Simulation summary

r2SCAN+rVV10 predicts that P63/mcm Ti5Si3(0001) on P3121 IrGe4(10-10) has a work of separation of 3.45 J/m², a shortest distance across of 2.40 Å and a contact potential of -1.70 eV.

r2SCAN+rVV10 predicts that the antifluorite Rh₂P(111)/orthorhombic GeSe(100) interface (remark: this method failed a lab check: work of separation) has a work of separation of 1.28 J/m².